## thallium metavanadate (TlVO$_{3}$) (space group Pbcm, #57), (010) slab, film thickness 16.4 Å
AM05 results
CBM depth below vacuum: 4.02 eV

## BiSbSeTe$_{2}$ (space group Cm, #8), (010) slab, film thickness 6.4 Å
TPSS results
CBM depth below vacuum: 4.59 eV

## rutile-type silica, (100) slab, film thickness 6.4 Å
PBEsol results
CBM depth below vacuum: 4.24 eV
expt.: SiO2 (amorphous): electron affinity = 0.9 eV (300 K, approximate)

## Mg$_{3}$Zn$_{2}$HgO$_{6}$ (space group C2, #5), (100) slab, film thickness 14.7 Å
PBE+U+D3(BJ) results
CBM depth below vacuum: 4.66 eV

## Ga$_{2}$Al$_{3}$P$_{3}$As$_{2}$ (space group Cm, #8), (010) slab, film thickness 7.8 Å
HSE06@PBE results
CBM depth below vacuum: 3.96 eV

## Ga$_{8}$Se$_{5}$S$_{3}$ (space group Cm, #8), ultrathin sheet, 2L
revPBE+D3 results
remark: doubtful
CBM depth below vacuum: 3.55 eV

## vacancy-ordered double perovskite Rb2SnBr6 (space group Fm-3m), (111) surface, 6.4 Å film
PBE results
CBM depth below vacuum: 4.69 eV

## Bi2SbAsS3Te3, sheet
PBE results
remark: doubtful
CBM depth below vacuum: 5.22 eV

## Si$_{2}$GeSn (space group P3m1, #156), (11-20) slab, 10.3 Å film with H-terminated surfaces
PBE results
CBM depth below vacuum: 3.52 eV

## LiCuO$_{2}$ (space group C2/m, #12), (100) slab, film thickness 12.5 Å
LAK results
CBM depth below vacuum: 5.69 eV

## NaSb (space group P2$_{1}$/c, #14), (001) slab, film thickness 11.0 Å
PBEsol results
CBM depth below vacuum: 2.67 eV

## LiNH$_{2}$O$_{3}$ (space group P2$_{1}$/c, #14), ultrathin sheet, 1 monolayer
PBEsol+D3(BJ) results
CBM depth below vacuum: 3.70 eV